Simulation summary

N on Ge's site near the interface of pseudomorphic Si0.5Ge0.5 on Si(001), 3.1 Å from interface 1 on the Si0.5Ge0.5 side; hybrid DFT (HSE06) (remark: one site in one model; shallow levels aren't counted); thermodynamically stable charge state for E_F at the Si0.5Ge0.5 valence band maximum: 1 e; q(E_F = E_CBM), Si0.5Ge0.5: -1 e
near-interfacial silicon vacancy in a SiO2/Si0.5Ge0.5 heterostructure ((001) orientation, Si0.5Ge0.5 strained in plane to match silicon), at a depth of 7.9 Å in the Si0.5Ge0.5 from interface 1, with 2 Ge + 2 Si as nearest neighbors; hybrid DFT (HSE06) (remark: one site in one model; shallow levels aren't counted); thermodynamically stable charge state for E_F at the Si0.5Ge0.5 valence band maximum: 0.00 e; q(E_F = E_CBM), Si0.5Ge0.5: -2 e